Computed values

- C24H20AsI (I-4): HSE06 computed Eg^dir 3.11 eV, computed band gap in the presence of spin-orbit coupling 2.83 eV, computed direct gap Eg,dir with spin-orbit coupling included 2.83 eV
- RbCuMnSe2 (I-4m2): r2SCAN volume 24 Å³/atom
- Ta3Ru4Sn (Pmmm): r2SCAN N(EF) including spin-orbit coupling 0.77 per eV per atom
- Hf4SiAs (#124): r2SCAN ε2 at 3 eV excluding the intraband (Drude) term 16, ε2 at 5 eV excluding the intraband (Drude) term 9.7
- AuCuPtLa2 (#11): r2SCAN unscreened Drude plasma frequency ħω_p 3.04 eV, lowest bare plasma energy over all polarisations 2.57 eV, lowest plasmon energy ħω_pl 11.99 eV, plasmonic quality factor −ε1/ε2 at 633 nm 0.20, opaque-surface solar absorptance α_sol 42 %, visible light transmission (VLT) through a 10 nm film 34 %
- AlCu2GeTe4 (#121): r²SCAN+rVV10 C11 71.1 GPa, C12 44.3 GPa, C13 45.1 GPa, C33 68.7 GPa, C44 21.9 GPa, C66 12.3 GPa
- Ta3RhBe8 (P3m1): r2SCAN g(EF) 0.34 per eV per atom
- Ag2Mg3Ca (#194): r2SCAN average net Bader charge per Ca atom 1.36 e, average net Bader charge per Mg atom 1.27 e, average net Bader charge per Ag atom -2.59 e